DFT results

Ti5Al2C3 (R-3m) (at 300 K) was studied in r²SCAN, where its median group velocity of heat-carrying phonons along the direction of highest thermal conductivity equals 2.7 km s⁻¹ and its τ_median of heat carriers along the axis of largest κ equals 12 ps.

Within r²SCAN, NiAs-type TiAs (P63/mmc) is found to have a Δa/a (%) per 1% ΔV/V of 0.42 and a per cent change in c-axis length for a unit-cell volume change of 1 per cent of 0.16.